Simulation summary

Compound; Symmetry; Theory; Remark; Result
La₃Ni₇Ru₂; R3̄m; r2SCAN meta-GGA; -; "CIELAB lightness L* 82; a* 0.00; CIELAB yellow-blue coordinate b* 1; chroma in the CIE L*a*b* colour space 1"
TaCo₄B₂; Cmmm; r2SCAN meta-GGA; -; net magnetic moment μ 0.78 μB per atom
SrCuTe₂Se₄; I4̄2m; r2SCAN+rVV10; -; "volume-normalised absorption cross-section of a small spherical particle in water over 400–700 nm 22 μm²/μm³; volume-normalised absorption cross-section of a small spherical particle in water over 700–1350 nm 7.6 μm²/μm³"
C₈H₂ClIN₂S₂Se₂; Pc; HSE06 hybrid DFT; -; "calculated smallest valence-to-conduction band separation at the same k-point 2.37 eV; calculated Eg (with SOC) 2.02 eV; calculated direct band gap with SOC 2.37 eV"
SrPt₂Ge₂; P4/nmm; r2SCAN meta-GGA; -; "number of electrons in occupied 5d states per Pt atom 9.1; barycentre of the filled part of the Pt 5d band referenced to the Fermi energy -3.74 eV; number of electrons in occupied 4s states per Ge atom 1.5; barycentre of the filled part of the Ge 4s band referenced to the Fermi energy -9.00 eV; number of electrons in occupied 4p states per Ge atom 3.0; barycentre of the filled part of the Ge 4p band referenced to the Fermi energy -3.67 eV"
KIn₂CrCl₆; P2₁/c; r2SCAN+U+rVV10; -; volume 27.2 A^3/atom
MgPd₅Si; P4/mmm; r2SCAN meta-GGA; -; "closest Pd–Si contact distance 2.43 Å; closest Mg–Pd contact distance 2.80 Å"
LiTlZn2O4; I-42m; r2SCAN meta-GGA; -; "mh (∥ ab) 1.6 m0; c-axis hole mass mh,c 1.9 m0"
MnCoNiSi; F4̄3m; r2SCAN meta-GGA; -; "dip position in the reflection spectrum 430 nm; reflectivity at the dip wavelength 32 %"
SrCrTeO₆; P3̄1c; r2SCAN shifted to the HSE06 gap; -; "zero-frequency electronic refractive index 1.93; electronic dielectric constant 3.72; refractive index at 589 nm 1.98; Δn(λ → ∞) 0.162; Δn at 589 nm 0.199; Vd 18"
Sc₂NiPtGa₄; Amm2; r2SCAN meta-GGA; -; "plasma frequency ωp 4.04 eV; Fermi-surface rms average of vF 5.33 ×10⁵ m/s; ρ0λ product 16.9 ×10⁻¹⁶ Ω m²; ħω_p,min 3.16 eV; Drude plasma energy (maximum over directions) 4.92 eV; figure of merit ρλ along the optimal transport axis 11.6 ×10⁻¹⁶ Ω m²"
LiNpI₆; P3̄1m; r2SCAN+rVV10; -; formation energy from the elements -0.96 eV/atom
TiCuGa; P6₃/mmc; r2SCAN meta-GGA; -; "imaginary part of the dielectric constant due to interband transitions at 0.5 eV 24; imaginary part of the dielectric constant due to interband transitions at 0.75 eV 27; imaginary part of the dielectric constant due to interband transitions at 1 eV 28; imaginary part of the dielectric constant due to interband transitions at 1.25 eV 22; imaginary part of the dielectric constant due to interband transitions at 1.5 eV 24; imaginary part of the dielectric constant due to interband transitions at 2 eV 18"
RbNaGa2Cl8; R-3; r2SCAN+rVV10; -; "energy above the convex hull 0.0 meV atom⁻¹; energy of cohesion 3.30 eV/atom; density 2.77 g cm⁻³"
CrPaGe₂O₈; I4̄m2; r2SCAN+U shifted to the HSE06 gap; -; "refractive index perpendicular to the c axis at 589 nm 2.14; refractive index along the c axis at 589 nm 2.11"
Na₂TlPuCl₈; P2/m; r2SCAN+rVV10; -; "electron DOS mass mde 0.95 m0; electron effective density of states (Nc) at 300 K 2.3e+19 cm⁻³; energy difference from the first conduction band to the next with the same spin 0.54 eV; effective hole mass for density of states calculations 22 m0; effective density of states in the valence band at 300 K 2.7e+21 cm⁻³; energy offset ΔE to the next same-spin valence band 0.11 eV"
NaLi2LaAs2; P-3m1; r2SCAN shifted to the HSE06 gap; -; "calculated absorption threshold measured from the band-gap energy 0.61 eV; threshold energy for direct absorption of 10 per micrometer 1.93 eV; direct-transition absorption coefficient α(589 nm) 17 per μm; ideal solar conversion efficiency of a 0.5 micron thick PV cell without phonon-assisted absorption 16.1 %"
ZrTaFe2; Fm-3m; r2SCAN meta-GGA; -; size of the spin moment per iron atom with spin-orbit interaction included 1.55 μB
Na₇PaS₆; R3; r2SCAN shifted to the HSE06 gap; -; "zero-frequency electronic refractive index 1.98; electronic dielectric constant 3.90; refractive index at 589 nm 2.07; Δn(λ → ∞) 0.022; Δn at 589 nm 0.026; Vd 14"
NiMnTaO6; P42nm; r2SCAN+U; -; "average Bader charge of Ni 1.52 e; average Bader charge of Mn 2.06 e; average Bader charge of Ta 3.04 e; average Bader charge of O -1.10 e"
CuAg₂In₄; C2/m; r2SCAN meta-GGA; -; "elastic constant C44 22.0 GPa; elastic constant C55 27.0 GPa; elastic constant C66 19.5 GPa; elastic constant C15 -4.7 GPa; elastic constant C25 -1.2 GPa; elastic constant C35 -5.8 GPa"
Hf5Ti2In5; C2/m; r2SCAN meta-GGA; -; "mean Bader atomic volume of hafnium 19.6 Å³; mean Bader atomic volume of titanium 14.3 Å³; mean Bader atomic volume of indium 24.9 Å³"
Zr₃RhN; Cmcm; r2SCAN meta-GGA; metallic, and in good metals electrons carry most of the heat; "Pugh's ratio B/G 2.25; speed of sound (longitudinal) 5.95 km s⁻¹; speed of sound (transverse waves) 3.14 km s⁻¹; average elastic wave velocity vm 3.52 km s⁻¹; Debye temp. 408 K; lower limit of lattice thermal conductivity 1.0 W/(m·K)"
Cs₂YbBr₄; I4/mmm; r2SCAN with spin–orbit coupling; -; "hole-band spin splitting 0.00 meV; coefficient α of the SOC-induced valence-band spin splitting 0.00 eV Å; conduction band spin-splitting energy 0.00 meV; spin-splitting parameter α of the conduction band 0.00 eV Å"